the third transition state in the aqueous cleavage of the Si-Si bond of SiH-Si at a corner of a ten-atom cage cut from silicon and capped with H, as on a (111) face (a cluster model of silicon) by HF2⁻ with NH4⁺, 3 further explicit waters, etchant at 1 mol/L, its parts already together, associative path; at this point: 2 H transfers | B3LYP-D4/C-PCM | Si-Si distance (bond to the leaving group): 3.697 Å | magnitude of the imaginary frequency: 372 cm-1
first intermediate in the aqueous cleavage of the Si-Si bond of SiH(OH)-Si on an edge of a ten-atom cage cut from silicon and capped with H, as on a (100) face (a cluster model of silicon) by F⁻ with NH4⁺, 3 further explicit waters, etchant at 1 mol/L, its parts already together, associative path; at this point: adduct | B3LYP-D4/C-PCM | Si-Si distance (bond to the leaving group): 2.358 Å | Si-F distance (new bond): 1.910 Å | angle between the new bond and the bond to the leaving group: 88 degrees
the fourth transition state in the aqueous cleavage of the Si-Si bond of SiH2(NH2)-SiH3 (a cluster model of silicon-rich nitride) by HF2⁻, 3 further explicit waters, etchant at 1 mol/L, associative path; at this point: H transfer | B3LYP-D4/C-PCM | Si-Si distance (bond to the leaving group): 4.138 Å | magnitude of the imaginary frequency: 1338 cm-1
second intermediate in the aqueous cleavage of the Si-Si bond of Si(SiH3)(OH)2-SiH3 (a cluster model of silicon) by F⁻, 1 further explicit water, etchant at 1 mol/L, associative path; at this point: with the bond broken and a new group on the center | B3LYP-D4/C-PCM | Si-Si distance (bond to the leaving group): 4.497 Å | Si-F distance (new bond): 1.636 Å | angle between the new bond and the bond to the leaving group: 90 degrees
second intermediate in the aqueous cleavage of the Si-Si bond of Si(OH)2-Si on an edge of a ten-atom cage cut from silicon and capped with H, as on a (100) face (a cluster model of silicon) by OH⁻ with N(CH3)4⁺, 3 further explicit waters, etchant at 1 mol/L, its parts already together, associative path; at this point: with the bond broken and a new group on the center | B3LYP-D4/C-PCM | Si-Si distance (bond to the leaving group): 4.295 Å
second transition state in the aqueous cleavage of the Si-Si bond of Si(OH)3-SiH(SiH3)2 (a cluster model of silicon) by HF2⁻, 3 further explicit waters, etchant at 1 mol/L, associative path; at this point: Si-Si breaks | B3LYP-D4/C-PCM | Si-Si distance (bond to the leaving group): 2.989 Å | magnitude of the imaginary frequency: 106 cm-1
first intermediate in the aqueous oxidation of the Si-Si bond of SiF3-SiH2F (a cluster model of silicon) by H2O2, 3 further explicit waters, etchant at 1 mol/L, multistep oxidation; at this point: with the bond whole | B3LYP-D4/C-PCM | Si-Si distance (bond to the leaving group): 2.325 Å
the transition state in the aqueous oxidation of the Si-Si bond of SiH3-SiH3 (a cluster model of silicon) by H2O2 with H3O⁺, 3 further explicit waters, etchant at 1 mol/L, its parts already together, one-step oxidation; at this point: 2 Si-O bonds form, Si-Si breaks, O-O breaks and 2 H transfers | B3LYP-D4/C-PCM | Si-Si distance (bond to the leaving group): 2.413 Å | magnitude of the imaginary frequency: 471 cm-1 | Si-O distance (forming bond): 2.681 Å | angle between the forming bond and the bond to the leaving group: 44 degrees